excess oxygen atom in a-Ti35Al15N50, in one cell, at the highest saddle of the easiest endless path, with nearby atoms Ti 1.80, Ti 1.94, N 2.41 Å away, without zero-point energy / RPBE on rescaled r²SCAN geometries (remark: not checked against measurements; a most stable site has a host atom moved to another place, and a lower one may have been missed; for H in metallic glasses such barriers are mostly above the measured ones; a learned potential made the glass) / diffusion activation energy E_D 2.75 eV
an extra N atom in amorphous Ta4N5, in one cell, at the highest saddle of the easiest endless path, with nearby atoms Ta 1.87, Ta 1.93, Ta 2.06 Å away, without zero-point energy / r²SCAN (remark: not checked against measurements; the glass itself settled at a site, which makes this unsure; a most stable site has a host atom moved to another place, and a lower one may have been missed; an unconverged hop may be higher; exchange with the host's own atoms wasn't searched, and may be easier; for H in metallic glasses such barriers are mostly above the measured ones; a learned potential made the glass) / diffusion activation energy E_D 3.80 eV
excess fluorine atom in a-Mo2C, in one cell, at the highest saddle of the easiest endless path, with nearby atoms Mo 2.04, Mo 2.12, Mo 2.28, C 2.30, Mo 2.50, Mo 2.58 Å away, without zero-point energy / RPBE on rescaled r²SCAN geometries (remark: not checked against measurements; a site's energy may be too low, if the glass itself settled; a most stable site has a host atom moved to another place, and a lower one may have been missed; for H in metallic glasses such barriers are mostly above the measured ones; a learned potential made the glass) / diffusion activation energy E_D 2.29 eV
excess fluorine atom in a-Ta4N5, in one cell, at the highest saddle of the easiest endless path, with nearby atoms Ta 2.01, Ta 2.09, N 2.18, Ta 2.31 Å away, without zero-point energy / RPBE on rescaled r²SCAN geometries (remark: not checked against measurements; a most stable site has a host atom moved to another place, and a lower one may have been missed; an unconverged hop may be higher; for H in metallic glasses such barriers are mostly above the measured ones; a learned potential made the glass) / diffusion activation energy E_D 2.25 eV
excess hydrogen atom in a-Ni50Zr50, in one cell, at the highest saddle of the easiest endless path, with nearby atoms Ni 1.65, Zr 2.06, Zr 2.08, Zr 2.14 Å away, without zero-point energy / r²SCAN (remark: this method missed its lab check on diffusion barriers; the glass itself settled at a site, which makes this unsure; for H in metallic glasses such barriers are mostly above the measured ones; a learned potential made the glass) / diffusion activation energy E_D 0.69 eV
an extra F atom in amorphous Ti42Si8N50, in one cell, at the highest saddle of the easiest endless path, with nearby atoms Si 1.71, Ti 2.23, Ti 2.40, Ti 2.42 Å away, without zero-point energy / PBEsol on rescaled r²SCAN geometries (remark: not checked against measurements; a most stable site has a host atom moved to another place, and a lower one may have been missed; for H in metallic glasses such barriers are mostly above the measured ones; a learned potential made the glass) / diffusion activation energy E_D 2.39 eV
an extra O atom in amorphous TaC, in one cell, at the highest saddle of the easiest endless path, with nearby atoms Ta 1.89, Ta 2.03, C 2.30 Å away, without zero-point energy / r²SCAN (remark: not checked against measurements; the glass itself settled at a site, which makes this unsure; a most stable site has a host atom moved to another place, and a lower one may have been missed; for H in metallic glasses such barriers are mostly above the measured ones; a learned potential made the glass) / diffusion activation energy E_D 3.80 eV
excess oxygen atom in a-Ta75Si25, avg. over cells, w/o ZPE / PBEsol on rescaled r²SCAN geometries (remark: not checked against measurements; the glass itself settled at a site, which makes this unsure; for H in metallic glasses such barriers are mostly above the measured ones; a learned potential made the glass) / diffusion activation energy E_D 1.97 eV